At the r2SCAN level, MgCdSnSeS2 (No. 8) shows an E_form of -0.87 eV per atom.
At the r2SCAN level, Cs2AuAlH6 (No. 8) shows an E_form of -0.29 eV per atom.